- Ni2Co4Ru (100) (I4mm), 6.3 Å slab: PBEsol (remark: doubtful: the cells may differ in a second way, such as a distortion that only some of them made, so their differences needn't come from the stated change) magnetization M 1.20 μ_B/atom